* collapsed tetragonal Ca122: WC density of states within about 0.2 eV of the Fermi level 0.486 states/eV per atom
* Mn-Co-Pd-Ni compound MnCoPd₃Ni₃ [Pmm2, orthorhombic]: DFT-r2SCAN density of states within about 0.2 eV of the Fermi level 0.661 states/eV per atom, spin polarisation near the Fermi level -58.23 %, largest spin moment on one atom 3.978 μB
* Co-Pt-Pd compound Co₂PtPd [Pmmm, orthorhombic], (001) in-plane biaxial strain of +0.75%: DFT (LDA) density of states within about 0.2 eV of the Fermi level 1.236 states/eV per atom, mean Fermi velocity 2.992 10⁵ m/s, spin polarisation near the Fermi level -67.90 %, largest spin moment on one atom 1.787 μB
* L11 CuNi [R-3m, rhombohedral]: DFT-PBEsol density of states within about 0.2 eV of the Fermi level 0.863 states/eV per atom, mean Fermi velocity 3.462 10⁵ m/s
* ordered SrGa₁.₅Al₂.₅ [P2, monoclinic], [001] axis strained by -3.6%, remaining dimensions unchanged: optB88-vdW density of states within about 0.2 eV of the Fermi level 0.209 states/eV per atom
* tantalum vanadium molybdenum selenide TaV₂MoSe₆ [R3, rhombohedral], (0001) in-plane biaxial strain of +1.5%: revTPSS (remark: doubtful) density of states within about 0.2 eV of the Fermi level 0.328 states/eV per atom, largest spin moment on one atom 2.048 μB
* half-Heusler MgCuBi [F-43m, cubic], (110) in-plane biaxial strain of +2.25%: DFT-PBEsol density of states within about 0.2 eV of the Fermi level 0.209 states/eV per atom, mean Fermi velocity 7.465 10⁵ m/s, energy relative to the unstrained cell 6.961 meV/atom, mean in-plane stress, positive in tension 2.365 GPa
* WPI [P-6m2, hexagonal]: DFT-PBE density of states within about 0.2 eV of the Fermi level 0.626 states/eV per atom
* Au [Im-3m]: MS2 density of states within about 0.2 eV of the Fermi level 0.278 states/eV per atom, mean Fermi velocity 14.18 10⁵ m/s
* NbIr3 [Pm-3m], at 7.5 GPa: DFT-r2SCAN density of states within about 0.2 eV of the Fermi level 0.343 states/eV per atom, mean Fermi velocity 6.595 10⁵ m/s, shear modulus (Hill average) 230.0 GPa, Young's modulus (Hill average) 572.8 GPa, elastic constant C11 603.9 GPa, elastic constant C12 259.9 GPa
* La-Pt-Al-Pb compound La₂PtAlPb₂ [Imm2, orthorhombic]: DFT-r2SCAN density of states within about 0.2 eV of the Fermi level 0.581 states/eV per atom
* W-Ta-Ag compound WTaAg₂ [Imm2, orthorhombic], 6 GPa: DFT-r2SCAN density of states within about 0.2 eV of the Fermi level 0.902 states/eV per atom, mean Fermi velocity 2.867 10⁵ m/s